First-principles data

When a neutral vacancy on the tellurium sublattice (V_Te) (site 2 of 2) in monoclinic Pb7S2Se2Te3 [C2/m] (42-atom cell) is calculated with HSE, the calculated widest gap near the Fermi level is 0.522 eV and the calculated gap between filled and empty levels is 0.522 eV.
We ran r²SCAN on a neutral vacancy on the scandium sublattice (V_Sc) in triclinic ScSeS [P-1] (36-atom cell) and found that its calculated widest gap near the Fermi level is 1.182 eV and its calculated gap between filled and empty levels is 0.000 eV.
We ran HSE on rhombohedral Y2Sc2GaN5 [R3m] and found that its calculated widest gap near the Fermi level is 1.350 eV and its calculated gap between filled and empty levels is 1.350 eV.
We ran GW (G₀W₀@r2SCAN) on tetragonal AgZn2AlTe4 [I-42m] and found that its calculated widest gap near the Fermi level is 2.040 eV and its calculated gap between filled and empty levels is 2.040 eV.